First-principles data

[LAK on r²SCAN geometries] amorphous InGaZnO4 with a low mass density of 5.53 g cm⁻³, O atom (bonded to 1 Ga and 2 Zn; 3.14 Å from the defect) at interstitial H (charge +1; as a hydroxyl; nearest metals Zn at 2.5 Å, In at 2.6 Å, Zn at 2.6 Å, Ga at 2.7 Å and Zn at 2.9 Å) (remark: such values missed their lab check; a learned potential made the glass; the structure isn't a minimum in HSE06; includes a lasting rearrangement of the glass): C_Q(¹⁷O) = -3.53 MHz